DFT results

Formula & Symmetry & Case & Functional & Remark & Result \\
\hline
IrO$_{2}$ (iridium(IV) oxide) & P4$_{2}$/mnm, No. 136 & $\mathrm{Ru_{O}}$ center, rich limits set by the pure elements or spontaneous vacancies, ignoring other compounds & PBEsol on r2SCAN geometries & not checked against measurements & solution energy of Ru under Ir-rich conditions, relative to bulk Ru 5.47 eV; solution energy of Ru under O-rich conditions, relative to bulk Ru 6.80 eV \\
gas-phase ion-pair formation e⁻ + LuMe → Lu⁺ + CH3⁻ + e⁻ & - & - & r2SCAN-D4//ωB97X-D3(BJ) & not checked against measurements & thermochemical onset at 0 K 8.93 eV \\
AA-stacked bilayer 1T-HfSe$_{2}$ & - & sites lettered from the bottom, anions in capitals & DFT (LDA) & not checked against measurements & absolute VBM position (referenced to the vacuum above) -5.529 eV; E$_{CBM}$ − E$_{vac}$ (top side) -5.336 eV \\
decomposition of surface-bound CH$_{3}$CHCH to surface-bound CH$_{3}$CCH and hydrogen adatom on Ru(10$\bar{1}$1) & - & - & optB88-vdW//rev-vdW-DF2 & not checked against measurements & ΔE of reaction with adsorbates at infinite separation -0.58 eV \\
amorphous InGaZnO4 of low density (5.53 g/cm³) & - & Ga atom (neighbours O at 1.80, 1.81 and 1.85 Å; nearest metal In at 2.99 Å; 2.04 Å from the defect) at an O vacancy (charge +1; the missing O was bonded to 3 In and 1 Ga; nearest metals In at 1.8 Å, Ga at 2.0 Å, In at 2.5 Å, In at 2.6 Å and Zn at 3.2 Å) & HSE06 on r2SCAN geometries & a learned potential made the glass; this form is never the stable one in HSE06 & atomic s spin population ρ$_{s}$ in the PAW sphere 0.033 electrons; p-projected spin density integrated over the atomic PAW sphere 0.061 electrons; d spin density integrated over the atom's PAW sphere 0.016 electrons \\
gaseous PH2Cl & - & name: chlorophosphine & r2SCAN-D4//ωB97X-D3(BJ) & not checked against measurements & adiabatic ionization energy 9.46 eV; adiabatic electron affinity (AEA) 0.82 eV; anion vertical electron detachment energy (VEDE) 2.49 eV \\
interstitial H in non-crystalline In-Zn oxide of metal ratio In:Zn = 1:3 & - & mean over sites & DD-PBE0 & a learned potential made the glass; not checked against measurements & minimum one-hop energy barrier, proton to another O atom, q = +1 0.61 eV \\
gaseous Cu(acac)⁻ & - & doublet, anion of: (acetylacetonato)copper & ωB97X-D3(BJ) & - & smallest copper–oxygen internuclear separation (central atom to ligand) 2.105 angstrom; maximum Cu–O distance (central atom to ligand) 2.114 angstrom; θ_O-Cu-O 90 degrees \\
diamond cubic elemental silicon & - & $\mathrm{Te_{Si}}$ center, in its lowest form at each charge & DFT-HSE06 & a charge isn't stable at this strain & (+1/0) charge transition level above the VBM at +2% biaxial strain in the (001) plane 0.821 eV \\
gas-phase reaction Ta(NEtMe)5 + H2O → Ta(NEtMe)4(OH) + HNEtMe & - & - & transition-state theory on ωB97M-V//PBE0-D3(BJ) & not checked against measurements; the reactants first form a complex; the barrier from the reactants' complex may be much higher & log10 of the rate per molecule in s⁻¹ at a co-reactant partial pressure of 100 Pa and 200 °C 2.2; log10 of the rate per molecule in s⁻¹ at a co-reactant partial pressure of 100 Pa and 300 °C 2.1; log10 of the rate per molecule in s⁻¹ at a co-reactant partial pressure of 100 Pa and 400 °C 2.1 \\
reaction WH2(Cp)* → WH2* + (Cp)* on W(110) & - & - & harmonic transition-state theory on rev-vdW-DF2 & this method missed its lab check on barriers; DFT didn't follow the whole path & 200 °C forward rate constant, log10(k/s⁻¹) -2.2; 300 °C forward rate constant, log10(k/s⁻¹) 0.2; 400 °C forward rate constant, log10(k/s⁻¹) 1.8; log10 of the reverse rate coefficient in s⁻¹ per surface site at 300 °C, for unit coverages of the reacting species 0.4 \\
clean (100) surface of TiN & - & intact adsorbed butanal, coverage 0.86 per nm² & r2SCAN on r2SCAN+rVV10 geometries & - & work function with the adsorbate present 3.16 eV \\